InLi2RbBr5Cl (space group P1), at 1 GPa by PET-OMAD-S (machine-learned potential) -> volume 29.2 Å³/atom
Pd7Au (space group Fm-3m) by mBEEF -> N(E) within ~0.2 eV of E$_{F}$ 1.606 states/eV per atom
NaMgCuSe2 (space group P2/c) by PBEsol -> shear sound speed (polycrystalline) 1.747 km/s, Debye temperature from elastic wave velocities 204.7 K
Hf2GaN (space group R-3m) by PBEsol -> bulk modulus K 167 GPa
SnHgAg2SSe3 (space group Cm) by PBEsol -> unit-cell parameter a 8.330 Å, unit cell dimension b 8.446 Å, c-axis length 7.294 Å, mass density 6.319 g cm⁻³, mean NN distance 2.518 Å, lattice angle β of the conventional cell 124.6 °
Rh$_{3}$P$_{3}$I$_{5}$Br (space group P31m) by rVV10 -> volume 26.0 Å³/atom
MgScIrSn (space group F-43m) by PBEsol -> ΔH$_{f}$ -0.58 eV per atom
Ta2N (space group P63/mmc), on the lattice of Re2N by TM -> N(E) within ~0.2 eV of E$_{F}$ 0.421 states/eV per atom
Cu$_{2}$ZnSnSe$_{3}$Te (space group Cm), under biaxial strain of +2.4% in the (001) plane, other dimensions fixed by HSE06 (remark: doubtful) -> theoretical minimum direct band gap 0.487 eV
In$_{5}$P$_{2}$As$_{2}$Sb (space group Imm2) by PBEsol -> lowest zone-centre optic mode frequency (negative when imaginary) 36.44 cm^-1, lattice thermal conductivity at 300 K, averaged over x, y and z 11.15 W m-1 K-1, isotropic average of the lattice thermal conductivity tensor at 300 K in the absence of isotopic disorder 11.18 W m-1 K-1
Cs$_{2}$CaCd$_{2}$S$_{4}$ (space group C2/m), -1.2% [100] uniaxial strain by PBEsol -> volume 27.8 Å³/atom
TaIrCu$_{4}$ (space group F-43m) by PBEsol (remark: without LO-TO splitting) -> highest phonon wavenumber at q = 0 (without LO–TO splitting) 404 cm^-1
Ti3Mo2Zr3C8 (space group P3m1) by HSE06 -> ΔH$_{f}$ -0.08 eV per atom
AuCdGaTe3 (space group P1) by r2SCAN+D4 -> volume 31.4 Å³/atom
Pt5Au (space group P4/mmm) by r2SCAN -> electron-phonon resistivity at 300 K 14.5 μΩ·cm
HP-LaPdSn by SevenNet-l3i5 (machine-learned potential) -> ΔH$_{f}$ -0.95 eV per atom